Computed values

At the HSE06 level, the (001) surface of Zr2TiRh3 [Immm] (14.6 Å film) (remark: doubtful: it includes the strain energy of another functional's geometry) shows a surface energy of 1.6 J/m2.

At the PBEsol level, the (1 0 0) surface of Y2Pt6Si [C2/m] (9.3 Å thick film) shows a surface energy of 1.8 J/m2.

At the r2SCAN+rVV10+SOC level, the (10-10) surface of Ta10Ge7 [P-31m] (13.4 Å thick film) (remark: doubtful: it includes the strain energy of another functional's geometry) shows a surface energy of 2.2 J/m2.

At the MACE-MPA-0 (machine-learned potential) level, the (1 1 1) surface of TaH2 [Fm-3m] (20.8 Å thick film) shows a surface energy of 1.0 J/m2.

According to PBEsol+D3(BJ), the (110) surface of LaUAs2 [P4/mmm] (5.9 Å film) (remark: doubtful: it includes the strain energy of another functional's geometry) has a surface energy of 1.3 J/m2.

According to r2SCAN+D3(BJ)-ATM, the (1 1 0) surface of La3AgO6 [P2/m] (12.7 Å thick film) (remark: doubtful: it includes the strain energy of another functional's geometry) has a surface energy of 0.9 J/m2.

According to PET-OMat-S (machine-learned potential), the (1 0 0) surface of SrAg4Ge2 [Cmmm] (4.4 Å thick film) has a surface energy of 0.8 J/m2.

According to HSE06, the (1 0 1) surface of ordered Ba0.8Sr0.2Zn [P4/mmm] (11.6 Å thick film) (remark: doubtful: it includes the strain energy of another functional's geometry) has a surface energy of 0.6 J/m2.

At the r²SCAN level, the (1 0 0) surface of AuTlS2 [P4/mbm] (14.8 Å thick film) shows a surface energy of 0.2 J/m2.

At the HSE06 level, the (0 0 1) surface of Mg3SSe2 [Immm] (11.4 Å thick film) shows a surface energy of 0.7 J/m2.

At the r2SCAN+D3(BJ) level, the (10-11) surface of Ti2N [P-31m] (12.9 Å thick film) shows a surface energy of 2.9 J/m2.

At the mBEEF level, the (1 1 0) surface of CrB-type YGe (11.8 Å thick film) (remark: doubtful: it includes the strain energy of another functional's geometry) shows a surface energy of 1.5 J/m2.

According to SevenNet-0 (machine-learned potential), the (1 0 0) surface of SrAu2Zn2 [I4/mmm] (8.4 Å thick film) has a surface energy of 0.6 J/m2.

According to PET-OMAD-S (machine-learned potential), the (1 0 0) surface of KCaAs [P4/nmm] (12.7 Å thick film) has a surface energy of 0.5 J/m2.

According to r²SCAN, the (11-20) surface of CaYS2 [P63/mmc] (7.7 Å thick film) has a surface energy of 1.1 J/m2.

At the PET-OMat-S (machine-learned potential) level, the (010) surface of Ni3Si4 [C2/m] (9.0 Å film) shows a surface energy of 1.6 J/m2.

At the optB88-vdW level, the (1 0 0) surface of Ba4PI5 [C2/m] (10.1 Å thick film) (remark: doubtful: it includes the strain energy of another functional's geometry) shows a surface energy of 0.2 J/m2.

At the PET-OMat-S (machine-learned potential) level, the (1 1 0) surface of ordered Ba0.5Sr1.5Cu [C2/m] (8.3 Å thick film) shows a surface energy of 0.4 J/m2.

At the LDA level, the (001) surface of Zr5S2 [C2/c] (6.4 Å film) (remark: doubtful: it includes the strain energy of another functional's geometry) shows a surface energy of 1.8 J/m2.

According to r2SCAN+D3(BJ), the (11-20) surface of Cd2SnS2Se [P3m1] (7.9 Å thick film) has a surface energy of 0.6 J/m2.

At the HSE06 level, the (1 0 0) surface of Ni3Si [I4/mmm] (8.7 Å thick film) (remark: doubtful: it includes the strain energy of another functional's geometry) shows a surface energy of 2.2 J/m2.

At the r²SCAN level, the (0 1 0) surface of Mn2Co3Si [Cmmm] (6.0 Å thick film) (remark: doubtful) shows a surface energy of 2.0 J/m2.

At the LDA level, the (11-20) surface of PtNi2Si4 [R-3m] (9.2 Å film) (remark: doubtful: it includes the strain energy of another functional's geometry) shows a surface energy of 1.9 J/m2.

At the r2SCAN+SOC level, the (1 1 0) surface of Mg4AgIn5 [P4/mmm] (4.5 Å thick film) (remark: doubtful: it includes the strain energy of another functional's geometry) shows a surface energy of 0.6 J/m2.